First-principles data

Formula; System; Functional; Remark; Result
OH-terminated amorphous HfO2 (6.7 OH nm⁻²); "H2 adsorbed on a full inhibitor layer of butylphosphonic acid (bound by BuPO3H2 + OH* → PC4H10O3* + H2O; 3.3 per nm²), 1.19 nm² of surface per supercell"; optB88-vdW//r2SCAN+rVV10; "r2SCAN+rVV10 missed its lab check on layers' densities and losses; one patch of a glass that a learned potential made"; molecular adsorption energy (negative if bound) -0.03 eV
Ti(HBr)NBr2 adsorbed on TiN(100) exposing both N and Ti atoms; -; rev-vdW-DF2; "a bond is so stretched that an adsorbate may be little more than its pieces; some starts fell apart, so it may be short-lived"; "shortest bond from adsorbate Ti to surface N 2.00 Å; shortest bond from adsorbate Ti to surface Ti 2.75 Å; shortest bond from adsorbate Br to surface Ti 2.75 Å; shortest bond from adsorbate N to surface Ti 1.89 Å; Br-H bond length within the adsorbate 1.53 Å; longest Ti-Br bond length within the adsorbate 2.59 Å"
pair of neutral Mo and Pb atoms in vacuum; lowest-lying state found, measured from the free-atom dissociation limit; scalar-relativistic ωB97M-V; "not checked against measurements; lacks spin-orbit coupling, which matters here"; "interaction energy (1.8 Å apart) 10.66 eV; interaction energy (2 Å apart) 3.642 eV; interaction energy (2.2 Å apart) 0.660 eV; interaction energy (2.4 Å apart) -0.527 eV; interaction energy (2.6 Å apart) -1.138 eV"
[RuF4(OH)(H2O)]²⁻ dianion in the aqueous phase; six-coordinate octahedral, total spin 1/2; ωB97M-V/SMD//B3LYP-D4 with no outer waters; -; "intrinsic atomic orbital charge on Ru 1.47 e; mean intrinsic atomic orbital charge per F ligand -0.75 e; intrinsic atomic orbital charge on the hydroxide ligand -0.62 e; intrinsic atomic orbital charge on the water ligand 0.15 e; intrinsic atomic orbital charge on the most positive H 0.431 e; spin population on Ru 0.89"
interstitial F at the metastable form of the Σ5 (310)[001] symmetric tilt grain boundary in θ-CuAl2; solute coverage of one atom per 0.91 nm²; DFT-PBEsol; not checked against measurements; Rice-Wang change in the work of separation per solute atom (negative if embrittling) (solute at its most stable site on either fracture surface) -0.92 eV
pseudomorphic Al0.25Ga0.75N/GaN(0001) heterostructure; IF2, GaN(000-1) N-face/Al0.25Ga0.75N; TASK; "the alloy is an ordered stand-in; the same calculation in HSE06 missed its lab check"; valence band offset (VBM of GaN less that of Al0.25Ga0.75N) 0.22 eV
SiOCH model surface of methylated a-SiO2 (2.8 Si-CH3/nm², 1.4 OH/nm²); inhibitor layer of pivalic acid (bound by tBuCOOH + OH* → C5H9O2* + H2O), 1.45 nm² of surface per supercell; r2SCAN+rVV10; "this method missed its lab check on layers' densities and losses; another form might fill its gaps; one patch of a glass that a learned potential made; the slab may have a lower form; this layer may not form"; saturation coverage (until sites run out or further molecules gain over 0.6 eV less than the first) 0.7 molecules per nm²
polar orthorhombic Pca2₁ Hf0.5Zr0.5O2 with La on an Hf site paired with a vacant O site at the 180° domain wall on (100); tetragonal displacement pattern kept, polar layers unshifted, cations ordered on alternate (001) planes, +1 charge state, defect at (x, y, z) = (0, 0, 0) and (0.25, -0.25, 0.25) of the nonpolar parent cell, 3-fold O site, areal defect density 1/(51 Å²) on the wall, which moves with no O leaving its cation tetrahedron; HSE06 on r2SCAN+rVV10 geometries; "not checked against measurements; depends on the cell's width"; barrier for the same area of wall without the defect 0.297 eV